DyMoB₄ in Pbam; r²SCAN; atomic volume: 10.5 Å³/atom
VMo₅ in Cmmm; PET-OMat-S (machine-learned potential); atomic volume: 15.4 Å³/atom
Ta₄Ru₂NiPdSn₄ in I-4; HSE06; atomic volume: 19.0 Å³/atom
Rh4InSn6 in I-42m; r²SCAN+SOC; atomic volume: 21.0 Å³/atom
SrMg₆Zn₄ in P-6m2; HSEsol; atomic volume: 21.2 Å³/atom
La₂Rh₂Au in P2/m; HSE06; atomic volume: 23.2 Å³/atom
Cs₃KAc₄Cl₁₆ in R-3m; r²SCAN; atomic volume: 33.8 Å³/atom
Fe₅Rh in C2/m; r²SCAN; atomic volume: 12.3 Å³/atom
Hg₃BiI₃ in Pm; r²SCAN; atomic volume: 40.8 Å³/atom
Zr2Ir2Cu2AlGa in P-4m2; GGA-PBEsol; atomic volume: 15.3 Å³/atom
LaHCl₂ in Cmcm; r²SCAN+D3(BJ); atomic volume: 22.7 Å³/atom
K₂AuBr₄ in P4/mmm; GGA-PBEsol; atomic volume: 33.2 Å³/atom